## TiMgBi2O6 (P1)
r2SCAN results
mean electron effective mass: 0.39 electron masses

## CaSbO2Cl (Cmcm)
r2SCAN results
mean electron effective mass: 0.82 electron masses

## AuNp(PO4)2 (P-1)
r2SCAN results
mean electron effective mass: 11.00 electron masses

## Ga2YBO6 (C2/c)
r2SCAN results
mean electron effective mass: 0.48 electron masses